Calculated properties

Calculations on Ag at the Ga position in ZnInGaO4 in R3m (ordered cell, neutral defect density 1e20 cm⁻³) with PBEsol (partly with r2SCAN force constants) + T-matrix and Boltzmann transport (remark: the same calculation in r2SCAN missed its lab check; the real, disordered material conducts heat much less well) yield a mean phonon relaxation rate due to defect scattering at 0.5 THz of 0.025 ns⁻¹, a mean phonon relaxation rate due to defect scattering at 1 THz of 0.42 ns⁻¹, a mean phonon relaxation rate due to defect scattering at 1.5 THz of 3.3 ns⁻¹, a mean phonon relaxation rate due to defect scattering at 2 THz of 44 ns⁻¹, a mean phonon relaxation rate due to defect scattering at 3 THz of 64 ns⁻¹ and a mean phonon relaxation rate due to defect scattering at 4 THz of 52 ns⁻¹.
Calculations on the reaction Ni(PF3)4* → Ni(PF3)3* + PF3* on Al/Ni-terminated NiAl(110) precovered with 4.9 C2H5 per nm² (1.64 nm² cell) with RPBE//rev-vdW-DF2 (remark: no saddle was found on the path; the reactant is unbound in this method, so this means little) yield a maximum energy along the proposed reaction path, relative to the adsorbed reactant of 1.52 eV.
With DFT (PBEsol), we obtain for a single Co adatom on Cu(111) with Ag in a quarter of its top layer (remark: not checked against measurements; the added element's arrangement is assumed) an E_d (hopping, easiest direction) of 0.523 eV.
With DFT (r2SCAN), we obtain for oxygen-vacancy–chlorine complex near the interface of an amorphous HfO2 film on amorphous SiO2 (0.3 Å deep in a-HfO2, measured from interface 1) (remark: one site in one model; a metastable level in HSE06; the same calculation in HSE06 missed its lab check) a (+1/0) charge transition level above the VBM of amorphous HfO2 of 4.10 eV and a (0/-1) charge transition level above the VBM of amorphous HfO2 of 2.04 eV.